Simulation summary

1. cubic MgSe2(110)/tetragonal CuInSe2(101) junction: r²SCAN+rVV10 work of separation 0.784 J/m², shortest distance across 2.57 Å, interface dipole -0.502 eV
2. cubic TmMg(111)/orthorhombic MgB4(001) junction: r²SCAN+rVV10 (remark: this method failed a lab check: work of separation) work of separation 2.84 J/m²
3. hexagonal Co(10-11)/tetragonal Hf5Te4(110) junction: r²SCAN+rVV10 work of separation 2.10 J/m², shortest distance across 2.45 Å, contact potential 1.20 eV
4. Fm-3m Cs2PtCl6(110) on F-43m InP(110): r²SCAN+rVV10 work of separation 0.342 J/m², shortest distance across 2.09 Å, interface dipole 0.542 eV
5. MAX-phase Ti2AlN(10-10)/monoclinic CaTiSiO5(100) junction: r²SCAN+rVV10 (remark: this method failed a lab check: work of separation) work of separation 0.906 J/m²
6. P31c Si3N4(10-10) on P63/mmc MoS2(0001): r²SCAN+rVV10 work of separation 0.656 J/m², shortest distance across 2.31 Å, interface dipole 0.985 eV
7. tetragonal MnO2(110)/TiO2(110) (P42/mnm) junction, fit 2: r²SCAN+rVV10 work of separation 2.43 J/m², shortest distance across 1.88 Å, interface dipole 0.611 eV
8. cubic NaBr(100)/cubic PbS(100) junction: r²SCAN+rVV10 work of separation 0.499 J/m², shortest distance across 2.95 Å, interface dipole -0.220 eV